DFT results

HISS gives F on O's site in amorphous In-Ga-Zn oxide (In:Ga:Zn = 1:4:1) (at an O site originally bonded to Ga at 1.82 Å, Zn at 1.96 Å, In at 2.08 Å) (remark: a learned potential made the glass; not checked against measurements; one site in one model) a reaction energy of filling the O vacancy (negative if favourable) (from ½F2, charge 0 when empty and +1 when filled, Fermi level at the conduction band minimum) of -3.70 eV and a reaction energy of filling the O vacancy (negative if favourable) (from ½F2, charge +2 when empty and +1 when filled, Fermi level at the conduction band minimum) of -6.14 eV.

r²SCAN gives F_O in a-InGaZnO4 (O site with d(O–Ga) = 1.91 Å and d(O–In) = 2.14, 2.26, 2.33 Å in the defect-free cell) (remark: a learned potential made the glass; not checked against measurements; one site in one model) a reaction energy of filling the O vacancy (negative if favourable) (from ½F2, charge 0 when empty and +1 when filled, Fermi level at the conduction band minimum) of -5.40 eV and a reaction energy of filling the O vacancy (negative if favourable) (from ½F2, charge +2 when empty and +1 when filled, Fermi level at the conduction band minimum) of -4.86 eV.